DFT results

Within DFT (PBEsol), Ni5Co2Ru2 (space group No. 12) is found to have a DOS within ~0.2 eV of E_F of 1.406 states/eV per atom, a spin polarization near E_F of -9.74 % and a maximum local spin moment of 1.208 μ_B.
HgSnSeTe (space group P4/mmm) was studied in hybrid DFT (HSE06), where its DOS within ~0.2 eV of E_F equals 0.299 states/eV per atom and its mean Fermi velocity ⟨v_F⟩ equals 7.037 10⁵ m/s.
Within r²SCAN+D3(BJ)-ATM, tribarium dinitride (Ba3N2) (space group No. 164) is found to have a DOS within ~0.2 eV of E_F of 0.585 states/eV per atom.
Within HSEsol, GaAu2Ge2 (space group No. 36) is found to have a DOS within ~0.2 eV of E_F of 0.209 states/eV per atom.
Within DFT (r2SCAN), Ir2RuCr (space group No. 123) (remark: doubtful) is found to have a DOS within ~0.2 eV of E_F of 0.806 states/eV per atom, a mean Fermi velocity ⟨v_F⟩ of 5.047 10⁵ m/s, a spin polarization near E_F of 14.79 %, a VRH shear modulus G of 196.4 GPa, a polycrystalline Young's modulus (Hill) of 477.4 GPa and an elastic tensor component C11 of 462.2 GPa.
Nb3P2 (space group No. 127) (using the Nb3B2 cell parameters) was studied in DFT (r2SCAN), where its DOS within ~0.2 eV of E_F equals 0.509 states/eV per atom.
MnHf4 (space group No. 87) was studied in OFR2, where its DOS within ~0.2 eV of E_F equals 0.901 states/eV per atom.
Within TM, TiRu2Si (space group Fm-3m) is found to have a DOS within ~0.2 eV of E_F of 0.021 states/eV per atom.
LaZnGe (space group P63/mmc) was studied in DFT (r2SCAN), where its DOS within ~0.2 eV of E_F equals 0.620 states/eV per atom, its VRH shear modulus G equals 58.34 GPa, its polycrystalline Young's modulus (Hill) equals 139.9 GPa, its elastic tensor component C11 equals 172.0 GPa, its elastic tensor component C12 equals 42.78 GPa and its elastic tensor component C13 equals 38.47 GPa.
Pt3Pd3V2 (space group No. 69) was studied in hybrid DFT (HSE06), where its DOS within ~0.2 eV of E_F equals 0.476 states/eV per atom, its spin polarization near E_F equals 32.74 %, its VRH shear modulus G equals 97.47 GPa, its polycrystalline Young's modulus (Hill) equals 252.4 GPa, its maximum local spin moment equals 1.983 μ_B and its Voigt-Reuss-Hill Poisson ratio ν_VRH equals 0.295.
aluminium telluride (Al2Te3) (space group No. 15) was studied in DFT (LDA), where its DOS within ~0.2 eV of E_F equals 0.321 states/eV per atom.
PbSc4Te3 (space group No. 221) was studied in WC, where its DOS within ~0.2 eV of E_F equals 0.494 states/eV per atom.